DFT results

amorphous Si0.8Y0.2O1.38N0.35 on GaN by r²SCAN with hybrid band edges (remark: a learned potential made the glass; this method failed a lab check: barrier for electrons) -> conduction-edge offset (Si₀.₈Y₀.₂O₁.₃₈N₀.₃₅ relative to GaN) 3.357 eV
chalcopyrite ZnSnSb₂(100)/zinc-blende AlSb(100) stack, coincidence cell 2 by r²SCAN+rVV10 with dielectric-dependent hybrid r²SCAN band edges (remark: not checked against measurements) -> valence band offset ΔEv (positive if lower in AlSb) 0.59 eV, conduction band offset ΔEc (positive if lower in AlSb) -0.77 eV
interstitial Cl at the Ge/Si₀.₂₅Ge₀.₇₅(001) interface, 0.79×10¹⁴ per cm² by r²SCAN (remark: another sort of site lies lower; the alloy is an ordered stand-in) -> bulk-to-interface segregation energy ΔE_seg (Si₀.₂₅Ge₀.₇₅ bulk reference) 0.09 eV, impurity energy at the interface relative to the Ge interior -0.18 eV
hexagonal TiSe(101̄0)/trigonal Te(101̄0) by r²SCAN+rVV10 -> shortest film–substrate distance 2.82 angstrom, interfacial dipole energy -0.65 eV
cubic InSb(100)/chalcopyrite AgInTe₂(001) stack, coincidence cell 2 by r²SCAN+rVV10 (remark: not checked against measurements) -> valence band offset ΔEv (positive if lower in AgInTe₂) 0.03 eV, conduction band offset ΔEc (positive if lower in AgInTe₂) -0.48 eV
In₀.₄₃₇₅Ga₀.₅₆₂₅As₀.₉₃₇₅Sb₀.₀₆₂₅/Hg₀.₀₆₂₅Cd₀.₉₃₇₅S₀.₈₁₂₅Se₀.₀₆₂₅Te₀.₁₂₅ heterojunction, strained to InP (110) by HSE06 with spin–orbit coupling -> valence band offset ΔEv (positive if lower in Hg₀.₀₆₂₅Cd₀.₉₃₇₅S₀.₈₁₂₅Se₀.₀₆₂₅Te₀.₁₂₅) 0.937 eV, calculated bandgap of In₀.₄₃₇₅Ga₀.₅₆₂₅As₀.₉₃₇₅Sb₀.₀₆₂₅ 0.529 eV, calculated bandgap of Hg₀.₀₆₂₅Cd₀.₉₃₇₅S₀.₈₁₂₅Se₀.₀₆₂₅Te₀.₁₂₅ 1.522 eV
cubic CuCl(110)/tetragonal ZnGeP₂(110) stack by HSE06 (remark: this method missed its lab check) -> valence band offset ΔEv (positive if lower in ZnGeP₂) -0.07 eV, conduction band offset ΔEc (positive if lower in ZnGeP₂) 0.42 eV
interfacial F interstitial in the C49-TiSi₂(010)/Si(001) contact, 1.69×10¹⁴ per cm² by HSE06 (remark: another sort of site lies lower; this method puts another site lower; a lone dopant may differ; an idealized interface; the same calculation in r2SCAN failed its lab check) -> change in n-type Schottky barrier height (doped − undoped) 0.07 eV